Calculated properties

| crystal | symmetry | case | method | remark | result |
|---|---|---|---|---|---|
| bare β-Si3N4(0001) | - | surface Si atom (bonded to 3 N, and to N of the adsorbate; 0.3 Å below the adsorbate-free surface's top heavy atom) beside intact adsorbed aniline, coverage 0.67 per nm² | r2SCAN ΔSCF on r2SCAN+rVV10 geometries | its lab check passed, but had no case like this; the surface is metastable, as it has a lower form | Si 2p3/2 XPS binding energy referred to the vacuum level of the surface before adsorption and calibrated to a single measured peak 106.93 eV; ΔBE(Si 2p3/2) vs. the substrate peak 0.12 eV; Si 2p3/2 CLS in the initial-state approximation, relative to the substrate peak 0.09 eV; Si 2p3/2 XPS shift due to final-state effects, measured from the substrate's own peak 0.03 eV |
| germanium-I | - | W_Ge, neutral defect with 2 unpaired electrons | r2SCAN + T-matrix and Boltzmann transport | this method missed its lab check; leaves out scattering by the defect's spin or reorientation | critical defect density n_c for a 10% loss of lattice thermal conductivity (LTC) at 300 K 9.4e+18 cm⁻³; critical defect density n_c for a 50% loss of lattice thermal conductivity (LTC) at 300 K 1.8e+20 cm⁻³ |
| adsorbate-free Cu (111) facet | - | surface Cu atom (bonded to 9 Cu, and to I of the adsorbate; level with the adsorbate-free surface's top heavy atom; one of 10 alike) beside reacted SnI4 (split into I2Sn (on Cu) and 2 × I (on Cu)), at a coverage of 1.14/nm² | RPBE ΔSCF on r2SCAN+rVV10 geometries | its lab check passed, but had no case like this; other products may be lower | Cu 2p3/2 XPS peak position on a Fermi-referenced binding-energy scale calibrated with one measured line 932.72 eV; ΔBE(Cu 2p3/2) vs. the substrate peak -0.09 eV |
| W | Pm-3n | O migration by the interstitial mechanism, under 1 bar each of H2O and H2, as if the solution stayed dilute and no compound formed | r2SCAN+rVV10 + harmonic transition-state theory on rescaled r2SCAN geometries and vibrations | the same calculation in r2SCAN missed its lab check on diffusivities | log10 permeability in atoms/(m·s) at 100 °C -21.3; log10 permeability in atoms/(m·s) at 400 °C -2.9; log10 permeability in atoms/(m·s) at 800 °C 5.8 |
| H–Si(100)(2×1) with one Si–H bond per dimer atom | - | band of the wag of CH2 bonded to C and N (mixed with the umbrella of CH3 bonded to C; one mode per cell) at the reacting site after the step Si-H* + Hf(NEtMe)4 → Si-NEtMe* + HfH(NEtMe)3, A_cell = 1.2 nm² | rev-vdW-DF2 | not checked against measurements; the product may have lower forms | surface-normal component of the infrared intensity per cell 4.5 km/mol |
| Re(0001) with 1.0 F per nm² on its terrace | - | etch step *ReF4 + *F → ReF5(g) (the Re is an adatom, and takes F from the terrace), 1.05 nm² cell | r2SCAN+rVV10 | not checked against measurements | energy of reaction to the adsorbed products, desorption energy not included 0.60 eV; reaction energy to the adsorbed product in its most stable configuration found 0.23 eV |
| In2O3 in the amorphous state | - | In atom (with a share of the trapped electrons; neighbours O at 2.18, 2.19, 2.20 and 2.25 Å; nearest metal In at 3.04 Å; 2.29 Å from the defect) at interstitial H (charge -1; as a hydroxyl; nearest metals In at 2.3 Å, In at 2.6 Å, In at 2.7 Å, In at 2.8 Å and In at 3.0 Å) | LAK ΔSCF on r2SCAN geometries | not checked against measurements; a learned potential made the glass; it may ionize in a larger cell; metals trap two of the electrons, and in HSE06 such forms are almost never as stable as charge +1; includes a lasting rearrangement of the glass; without the cell's charged background, about 0.2 eV higher per unit of positive charge | In 3d core-level binding energy shift relative to the In average in the defect-free film 0.05 eV |
| gas-phase dissociative ionization e⁻ + BHEt2 → BEt2 + H⁺ + 2 e⁻ | - | - | r2SCAN-D4//ωB97X-D3(BJ) | not checked against measurements | 0 K thermochemical limit for the reaction 17.80 eV |
| amorphous gallium zinc oxide with an atomic Ga:Zn ratio of 5:1 | - | O atom (bonded to 2 Ga and 2 Zn; 3.44 Å from the defect) at an O vacancy holding one H (charge -1; as H on metal; the missing O was bonded to 3 Ga; nearest metals Ga at 1.3 Å, Ga at 2.0 Å, Ga at 2.4 Å, Ga at 3.0 Å and Ga at 3.5 Å) | r2SCAN meta-GGA | such values missed their lab check; a learned potential made the glass; metals trap two of the electrons, and in HSE06 such forms are almost never as stable as charge +1 | C_Q(¹⁷O) -3.53 MHz; EFG asymmetry parameter η 0.60 |
| α-quartz SiO2 | P3221 | N on O's site next to interstitial H, charge +1, spin 1/2, about C1 symmetry, nucleus: Si with 3 O at 1.58 to 1.59 Å and 1 N at 1.80 Å, 1.8 Å from the atom with the most spin, mean of 2 alike | r2SCAN on HSE06 geometries | the isotropic part lacks core polarization | ²⁹Si isotropic hyperfine coupling constant 31.5 MHz; anisotropic HF interaction constant b for ²⁹Si (defined by A∥ = a + 2b) 0.41 MHz |
| elementary step *ZnF → *Zn + *F on Rh(111) | - | - | harmonic transition-state theory on r2SCAN+rVV10//rev-vdW-DF2 | the same calculation in rev-vdW-DF2 missed its lab check on barriers; the slab's lower magnetic state isn't used | decadic logarithm of the forward rate coefficient in s⁻¹ at 200 °C 4.4; decadic logarithm of the forward rate coefficient in s⁻¹ at 300 °C 5.7; decadic logarithm of the forward rate coefficient in s⁻¹ at 400 °C 6.7; 300 °C reverse rate constant per site at unit coverages, log10(k/s⁻¹) 11.2 |
| monoclinic ZrO2 | P21/c | Al on Zr's site next to a vacancy of O, in its lowest form at each charge | HSE06 hybrid DFT | not checked against measurements | ΔE_f (q = -1, E_F = E_VBM) at a hydrostatic volume change ΔV/V_0 = -1.5% -85 meV; ΔE_f (q = -1, E_F = E_VBM) at a hydrostatic volume change ΔV/V_0 = +1.5% 92 meV; strain-induced shift in formation energy under -2% in-plane biaxial strain on (001), q = -1, E_F = E_VBM -261 meV; strain-induced shift in formation energy under +2% in-plane biaxial strain on (001), q = -1, E_F = E_VBM 148 meV; change in defect formation energy at -1% strain under uniaxial stress along [100], charge state -1, Fermi level at the VBM 15 meV; change in defect formation energy at +1% strain under uniaxial stress along [100], charge state -1, Fermi level at the VBM -15 meV |
| amorphous In-Ga-Zn oxide (In:Ga:Zn = 3:1:1) | - | O atom (bonded to 2 In and 2 Ga; 3.33 Å from the defect) at interstitial H (charge -1; as H on metal; nearest metals In at 1.8 Å, Zn at 1.9 Å, Ga at 2.7 Å, In at 2.9 Å and In at 3.3 Å) | r2SCAN meta-GGA | not checked against measurements; a learned potential made the glass; usually not the lowest form at this charge; without the cell's charged background, about 0.2 eV higher per unit of positive charge; with the core hole its sign may differ | initial-state O 1s core-level binding energy shift relative to the O average in the defect-free film 0.60 eV; initial-state ΔBE(O 1s) vs. the same atom without the defect 0.07 eV |
| amorphous In-Ga-Zn oxide (In:Ga:Zn = 2:1:1) | - | In atom (neighbours O at 2.08, 2.15, 2.21, 2.21, 2.23 and 2.37 Å; nearest metal In at 3.04 Å; 2.6 Å from the defect) at interstitial H (charge +1; as a hydroxyl; nearest metals Ga at 2.5 Å, In at 2.6 Å, In at 2.6 Å, Zn at 2.8 Å and In at 2.9 Å) | LAK on r2SCAN geometries | such values missed their lab check, which had only other elements; a learned potential made the glass | QCC C_Q for In-115 -207 MHz; EFG asymmetry parameter η 0.53 |
| gas-phase dissociative electron attachment e⁻ + SiCpMe → SiCp⁻ (rearranged) + CH3 | - | - | r2SCAN-D4//ωB97X-D3(BJ) | not checked against measurements; a ground state's spin is unsure | 0 K thermochemical limit for the reaction 2.08 eV |
| an O vacancy near the interface of SiO2 on the polar faces of GaN | - | 2.7 Å into the amorphous SiO2 from interface 2, the N face, (000-1), of GaN against SiO2, at a site bonded to 2 Si | HSE06 hybrid DFT | one site in one model; one charge is only metastable; not converged with the cell's size; this method missed its lab check; includes rebonding | 1D configuration coordinate offset ΔQ, charge states +2/0 14.7 amu^½ Å |
| monoclinic (P21/c) ZrO2 with Y on 12.5% of the cation sites and F on 6.25% of the anion sites | - | stress-free, one quasi-random Zr28Y4O60F4 cell | HSE06 on r2SCAN+rVV10 geometries | not checked against measurements | relative energy with respect to the ferroelectric Pca2_1 phase -57.5 meV per formula unit |
| gaseous PCl2(OSiMe3) | - | name: dichloro(trimethylsiloxy)phosphine | ωB97M-V without VV10//ωB97X-D3(BJ) | not checked against measurements | isotropic static electronic polarizability 17.4 Å^3 |
| Mo(110) + 0.9 F nm⁻² (terrace) | - | etch step *MoF3 + *F → MoF4(g) (the Mo is an adatom, and takes F from the terrace), A = 1.12 nm² per surface cell | transition-state theory on r2SCAN+rVV10 | not checked against measurements; a structure isn't fully relaxed; the path was followed in a higher electronic state; the products lie above the transition state | log10[k(25 °C)/s⁻¹] for crossing the barrier 4.7; log10[k(250 °C)/s⁻¹] for crossing the barrier 8.1; log10[k(600 °C)/s⁻¹] for crossing the barrier 9.9 |
| Na adatom on a freestanding 2H-MoSe2 monolayer | - | - | r2SCAN+rVV10 | depends on the cell's size; a carrier spreads over the cell; not checked against measurements | binding energy of the free neutral atom to the sheet (positive if bound) 1.27 eV |
| amorphous oxide with a metal composition of In:Ga:Zn = 1:3:2 | - | H atom (neighbours Ga at 1.55 Å (which has 3 O); nearest O at 2.48 and 2.64 Å) at an O vacancy holding one H (charge -1; as H on metal; the missing O was bonded to 3 Ga; nearest metals Ga at 1.4 Å, In at 2.1 Å, Zn at 2.4 Å, Ga at 3.3 Å and Ga at 3.4 Å) | LAK on r2SCAN geometries | such values missed their lab check, which had only other elements; a learned potential made the glass; metals trap two of the electrons, and in HSE06 such forms are almost never as stable as charge +1 | C_Q (e²qQ/h) of ²H 0.077 MHz; EFG asymmetry parameter η 0.09 |
| dissociation of Si(CH3)2(OC(CH3)(CHC(CH3)(O)))* into acac* and Si(CH3)2* on the Ir(111) surface | - | acac: acetylacetonate | harmonic transition-state theory on rev-vdW-DF2 | this method missed its lab check on barriers | decadic logarithm of the forward rate coefficient in s⁻¹ at 200 °C 5.9; decadic logarithm of the forward rate coefficient in s⁻¹ at 300 °C 7.1; decadic logarithm of the forward rate coefficient in s⁻¹ at 400 °C 8.0; 300 °C reverse rate constant per site at unit coverages, log10(k/s⁻¹) 8.2 |
| O vacancy near the amorphous SiO2/amorphous InGaZnO4 interface (model 2) | - | mixed In/Si coordination (2 In, 1 Si), 0.5 Å inside a-InGaZnO4 from interface 2 | HSE06 hybrid DFT | one site in one model; shallow levels aren't counted; the defect moves or rebonds away from this site; a lower structure may be missing | Fermi-level-independent charge state in the band gap of amorphous InGaZnO4 2 e |
| gaseous Ge2H4 | - | name: digermene | B2GP-PLYP-D3(BJ)//ωB97X-D3(BJ) | not checked against measurements; spin-contaminated | VDE (anion) 1.94 eV |
| phosphorus substituted for silicon at the (103)[010] symmetrical tilt grain boundary in C11b-structured MoSi2 | - | 1 solute atom per 0.99 nm² | r2SCAN meta-GGA | not checked against measurements | Δ(2γ_int) per solute atom in the Rice-Wang model, solute at its most stable site on either fracture surface (negative = embrittling) -0.89 eV; ΔW_sep per unit area with the solute on its preferred fracture surface, at the most stable site -0.14 J/m²; free surface segregation energy E_seg (bulk MoSi2 substitutional reference, solute in its lowest-energy site on either fracture surface, exothermic negative) -0.93 eV |
| an O vacancy holding two H in amorphous In-Ga-Zn oxide (In:Ga:Zn = 4:2:3) | - | mean over sites, Fermi level at the conduction band minimum, against ½O2 and ½H2 | HSE06 (relaxed in HSE06) | a learned potential made the glass; not checked against measurements | energy required to form the defect in charge state +2 2.28 eV; energy required to form the defect in charge state 0 3.81 eV |
| LaAl2 | Fd-3m, no. 227 | exchange of a host La atom with a neighboring La vacancy, jump vector (0.25, 0.25, 0.25) in fractional coordinates, jump length 3.52 Å | r2SCAN + a wind-force scattering model | this method missed its lab check; its sign is often wrong in transition metals | electron-wind parameter K = ρZ_wind for I ∥ jump vector, counted negative when the wind drives the atom along the electron flow -172 μΩ-cm |
| ordered Hf0.5Zr0.5O2 | Pc, no. 7 | Mn_Hf, net spin moment: 3 μB for charge 0, 4 μB for charge -1 | HSE06 hybrid DFT | - | mass-weighted lattice relaxation ΔQ between the 0 and -1 charge states 2.88 amu^½ Å; maximum atomic displacement between charge states 0 and -1 0.35 Å |
| monolayer Ga2S3 in the α-In2Se3 structure | - | at +4% biaxial strain, in a form that is polar, but stacked as AbBaC, on the polar form's lattice | DFT (PBEsol) | not checked against measurements | ΔE relative to the polar phase 3.44 meV per 5-atom cell |
| adsorbate-free Ru (0001) facet | - | Sn atom (in C6H18N3Sn; bonded to 3 N, and to Ru of the surface) of reacted Sn(NMe2)4 (split into C6H18N3Sn (on Ru) and C2H6N (on Ru)), at a coverage of 0.99/nm² | RPBE ΔSCF on r2SCAN+rVV10 geometries | not checked against measurements; other products may be lower | core-level Sn 3d5/2 binding-energy shift (relative to Sn bonded to 4 N in gaseous Sn(NMe2)4, after adding the adsorbate-free surface's work function) -0.90 eV |
| beta-Ga2O3 | C2/m | vacancy of O next to interstitial H, on the O site with 3 Ga neighbours at a mean 1.91 Å, net spin 1 μB at charge +2 and 0 μB at charge +1, in a metastable form at charge +2 | HISS | one charge is never the lowest (negative U); the pair isn't bound at some charges | mass-weighted lattice relaxation ΔQ between the +2 and +1 charge states 2.91 amu^½ Å; maximum atomic displacement between charge states +2 and +1 0.24 Å |
| gaseous MoCp(NH2)2 | - | name: diamido(cyclopentadienyl)molybdenum | B2GP-PLYP-D3(BJ)//ωB97X-D3(BJ) | not checked against measurements; a ground state's spin is unsure; spin-contaminated | IE_v 6.27 eV |